Compound; Space group; Theory; Real part of the relative permittivity at 633 nm; Imaginary part of the relative permittivity at 633 nm
MnTi5; P4/mmm, #123; DFT-r2SCAN; 5.9; 20
In2Pd5Ti; I4/mmm, #139; DFT-r2SCAN; 4.4; 47
Ba3Mg2Sn9; Immm, #71; DFT-r2SCAN; 4.5; 22
Pt9AgGa2; P4/mmm; DFT-r2SCAN; -3.7; 31
CaCdSn; P-62m, #189; DFT-r2SCAN; -1.1; 37
IrSr3Zn; Pmmn, #59; DFT-r2SCAN; 0.02; 11
CsTa2S4; Pnnm; r2SCAN+rVV10; 8.6; 0.90
Ga3GePd4Y2; P-4m2, #115; DFT-r2SCAN; -9.1; 13
BaP2Ru2; I4/mmm, #139; DFT-r2SCAN; 2.2; 15
CaNi; P63/mmc, #194; r2SCAN+rVV10; -0.89; 10
Ca2Cu5Zn5; Pmmm, #47; DFT-r2SCAN; -16; 6.5
Al2Au4CuZn; R-3m, #166; DFT-r2SCAN; -11; 20
AsPd5Pt; P4/mmm, #123; DFT-r2SCAN; -6.5; 19
InSbTe2; R3m, #160; r2SCAN+rVV10; -1.9; 47
AsPt4Sb3Sr2; P-4m2, #115; DFT-r2SCAN; -3.6; 12
GePtSc; Pnma, #62; DFT-r2SCAN; 2.5; 13